Calculated properties

| Formula | Space group | Case | Functional | Theoretical VBM–CBM gap [eV] |
|---|---|---|---|---|
| InAlTe3 | P21/m, No. 11 | - | SCAN0 | 1.90 |
| ordered Ga0.25Al0.75Sb | P-43m, No. 215 | - | DFT (LDA) | 0.35 |
| Cd2Zn3S3Se2 | Imm2 | - | optB88-vdW | 0.93 |
| Nb2Ni | I4/mcm, No. 140 | biaxially strained by +2.4% in the (100) plane | DFT-PBEsol | 0.00 |